Computed values

- Al$_{5}$Ni$_{4}$Ta in P4/mmm, No. 123: r²SCAN plasma energy ħω_p 4.73 eV, rms Fermi velocity ⟨v_F²⟩^(1/2) 5.47 ×10⁵ m/s, ρλ 12.6 ×10⁻¹⁶ Ω m², minimum plasma energy ħω_p 3.72 eV, maximum plasma frequency 5.16 eV, ρ$_{0λ}$ along the best axis 10.7 ×10⁻¹⁶ Ω m²
- IrRh$_{5}$Ta$_{6}$ in Immm, No. 71: r²SCAN DOS at E$_{F}$ with SOC 0.69 per eV per atom, cohesive energy with SOC 7.01 eV/atom
- Fr2LiSbAt6 in Fm-3m: r2SCAN+rVV10 calculated band gap E$_{g}$ 1.44 eV
- BaPdZn2Ga in Imm2: r²SCAN average QTAIM charge of Ba 1.26 e, average QTAIM charge of Pd -0.76 e, average QTAIM charge of Zn -0.15 e, average QTAIM charge of Ga -0.19 e
- Fe$_{3}$GeMg$_{2}$ in P6$_{3}$/mmc, No. 194: r²SCAN real part ε$_{1}$ of the complex permittivity for 633 nm light 4.3, ε$_{2}$ at 633 nm 26
- AmMnOTe$_{2}$ in C2/m, No. 12: r²SCAN DOS at E$_{F}$ with SOC 0.93 per eV per atom
- O$_{2}$RhTl in P2$_{1}$/m, No. 11: r2SCAN+rVV10 shifted to the HSE06 gap calculated absorption onset relative to the band gap 0.45 eV, E$_{onset}$ (direct absorption, α = 10/μm) 1.87 eV, direct contribution to the absorption coefficient at 589 nm 21 per μm, theoretical maximum power conversion efficiency of a 0.5 μm thick solar cell from direct absorption 18.9 %
- Sr2CuAg2 in C2/m: r²SCAN main component V$_{zz}$ of the EFG tensor at Cu 3.82 ×10²¹ V/m², asymmetry parameter η of the Cu EFG tensor 0.04, unsigned quadrupole coupling constant (QCC) of Cu 20.3 MHz, highest-frequency Cu NQR line 10.2 MHz